First-principles data

crystal & case & theory & remark & result \\
\hline
H elimination from adsorbed Ir(hfac)(CO)$_2$, Ir(hfac)(CO)$_2$* → Ir(CF$_3$C(O)CC(CF$_3$)O)(CO)$_2$* + H*, on Ir(111) at a CH$_3$ precoverage of 6.2 nm⁻² & 1.61 nm² cell, hfac: hexafluoroacetylacetonate & rev-vdW-DF2 & the barrier may be too high, as the path starts above the reactants' lowest state & length of the breaking C-H bond in the transition state 1.52 Å; imaginary frequency of the transition state (magnitude, rigid slab) 781 1/cm; total net Bader charge of the adsorbed species in the TS geometry -0.70 e; ZPE correction to E$_a$,fwd -0.19 eV \\
formation of cyclo[C(CHCH$_3$)CH(O)CHCHCH]* and H* from cyclo[C(CH$_2$CH$_3$)CH(O)CHCHCH]* on the Rh(100) facet & - & rev-vdW-DF2 & - & length of the breaking C-H bond in the transition state 1.39 Å; imaginary frequency of the transition state (magnitude, rigid slab) 385 1/cm; total net Bader charge of the adsorbed species in the TS geometry -0.49 e; ZPE correction to E$_a$,fwd -0.14 eV \\
Mo(CH$_2$CHCH$_2$)$_4$* → Mo(CH$_2$CHCH$_2$)$_3$(CH$_2$CHCH)* + H* on Mo(110) precovered with 9.1 CO/nm² & 1.75 nm² cell & rev-vdW-DF2 & a lower path may have been missed & length of the breaking C-H bond in the transition state 1.56 Å; imaginary frequency of the transition state (magnitude, rigid slab) 1085 1/cm; total net Bader charge of the adsorbed species in the TS geometry -0.64 e \\